First-principles data

With ωB97X-D3(BJ), we obtain for gas-phase protolytic ligand exchange between RhCl(CO)₂ and (CH₃)₂NNH₂ forming Rh(CH₃N(CH₃)NH)(CO)₂ and HCl a S(products) − S(reactants) at 298 K and 1 bar of -42.7 J/(mol K) and a ZPE contribution to the enthalpy of reaction of -10.0 kJ/mol.

With ωB97X-D3(BJ), we obtain for the gas-phase ligand exchange Ru(C2H5)Cp(CO)2 + AlCl3 → RuCpCl(CO)2 + Al(C2H5)Cl2 a S(products) − S(reactants) at 298 K and 1 bar of 23.3 J/(mol K) and a ZPE contribution to the enthalpy of reaction of -3.2 kJ/mol.

Calculations on the gas-phase ligand exchange Cu(Me-amd) + AlH3 → CuH + AlH2(Me-amd) (Me-amd: N,N'-dimethylacetamidinate) with ωB97X-D3(BJ) yield a S(products) − S(reactants) at 298 K and 1 bar of -8.8 J/(mol K) and a ZPE contribution to the enthalpy of reaction of 3.1 kJ/mol.

With ωB97X-D3(BJ), we obtain for the gas-phase protolysis Rh(CH2CHCH2)(CO)2 + N2H4 → Rh(NH2NH)(CO)2 + CH3CHCH2 a S(products) − S(reactants) at 298 K and 1 bar of 17.3 J/(mol K) and a ZPE contribution to the enthalpy of reaction of -0.3 kJ/mol.

Calculations on the gas-phase abstraction RuCl2(CO)3 + H → RuCl(CO)3 + HCl with ωB97X-D3(BJ) yield a S(products) − S(reactants) at 298 K and 1 bar of 45.8 J/(mol K) and a ZPE contribution to the enthalpy of reaction of 11.1 kJ/mol.

With ωB97X-D3(BJ), we obtain for GaF₃ + SiH₂Cl₂ → GaHF₂ + SiHCl₂F (gas-phase ligand exchange) a S(products) − S(reactants) at 298 K and 1 bar of 9.8 J/(mol K) and a ZPE contribution to the enthalpy of reaction of -1.6 kJ/mol.

With ωB97X-D3(BJ), we obtain for the gas-phase reaction H2O + Si(NH2)4 → NH3 + Si(OH)(NH2)3 (second reactant: a molecular model of an amino group; surface modeled: silicon nitride) a S(products) − S(reactants) at 298 K and 1 bar of 21.1 J/(mol K) and a ZPE contribution to the enthalpy of reaction of 1.6 kJ/mol.

Calculations on CuCl + N₂H₄ → Cu(NH₂)₂Cl (gas phase, oxidative addition) with ωB97X-D3(BJ) (remark: spin-contaminated) yield a S(products) − S(reactants) at 298 K and 1 bar of -127.0 J/(mol K) and a ZPE contribution to the enthalpy of reaction of -10.8 kJ/mol.

Calculations on the gas-phase proton-transfer reaction MoO₂F₂ + N₂H₄ → MoO₂(NH₂NH)F + HF with ωB97X-D3(BJ) yield a S(products) − S(reactants) at 298 K and 1 bar of -17.5 J/(mol K) and a ZPE contribution to the enthalpy of reaction of -7.9 kJ/mol.

With ωB97X-D3(BJ), we obtain for ScCl₃ + AlH₃ → ScHCl₂ + AlH₂Cl (gas-phase ligand exchange) a S(products) − S(reactants) at 298 K and 1 bar of 24.9 J/(mol K) and a ZPE contribution to the enthalpy of reaction of -0.6 kJ/mol.

With ωB97X-D3(BJ), we obtain for the gas-phase addition reaction of OsO₄ with HCHO giving OsO₂(HCOO)(OH) a S(products) − S(reactants) at 298 K and 1 bar of -134.8 J/(mol K) and a ZPE contribution to the enthalpy of reaction of 13.1 kJ/mol.

With ωB97X-D3(BJ), we obtain for the gas-phase ligand exchange Sc(N(CH3)2)3 + AlH3 → ScH(N(CH3)2)2 + AlH2(N(CH3)2) a S(products) − S(reactants) at 298 K and 1 bar of 17.1 J/(mol K) and a ZPE contribution to the enthalpy of reaction of 4.1 kJ/mol.

With ωB97X-D3(BJ), we obtain for PtF₆ + AlH(CH₃)₂ → PtHF₅ + Al(CH₃)₂F (gas-phase ligand exchange) (remark: a species has a lower, rearranged form) a S(products) − S(reactants) at 298 K and 1 bar of 43.7 J/(mol K) and a ZPE contribution to the enthalpy of reaction of 2.5 kJ/mol.

Calculations on RhCl(PF₃)₂ + SiH₂Cl₂ → RhH(PF₃)₂ + SiHCl₃ (gas-phase ligand exchange) with ωB97X-D3(BJ) yield a S(products) − S(reactants) at 298 K and 1 bar of 0.3 J/(mol K) and a ZPE contribution to the enthalpy of reaction of -3.0 kJ/mol.

Calculations on BCl₃ + Al(CH₃)₃ → BCl₂CH₃ + Al(CH₃)₂Cl (gas-phase ligand exchange) with ωB97X-D3(BJ) yield a S(products) − S(reactants) at 298 K and 1 bar of 15.1 J/(mol K) and a ZPE contribution to the enthalpy of reaction of 5.3 kJ/mol.

With ωB97X-D3(BJ), we obtain for the gas-phase addition reaction of CrO₂Cl₂ with H₂O giving CrO(OH)₂Cl₂ a S(products) − S(reactants) at 298 K and 1 bar of -150.1 J/(mol K) and a ZPE contribution to the enthalpy of reaction of 8.8 kJ/mol.